Simulation summary

LDA gives GeSi2N4 (R3m) (at 4 GPa) a hole effective mass (harmonic mean over directions) of 0.866 m0.